{"formula": "diamond cubic Si", "sg": "Fd-3m", "case": "Bi on Si's site next to S on Si's site, charge 0, spin 1/2, about Cs symmetry, nucleus: Bi with 3 Si at 2.62 Å, part of the defect, 3.82 Å from the atom with the most spin", "xc": "HSE", "remark": "probably depends on the cell's size; rough, as it's sensitive to the k-mesh; the isotropic part lacks core polarization", "A_iso(²⁰⁹Bi) [MHz]": 479, "anisotropic ²⁰⁹Bi hyperfine constant b (A∥ = a + 2b) [MHz]": 1.14}